hexagonal ZnSe(10-10) slab by r²SCAN+rVV10 → E_surf 0.5 J/m² [measured: ZnSe (F-43m): surface energy 0.6 J/m² ((110) face, fracture energy, fracture experiments)]
orthorhombic BaNdAl₃O₇ [Cmm2, No. 35] by DFT (r2SCAN) → volume per atom 14 Å3/atom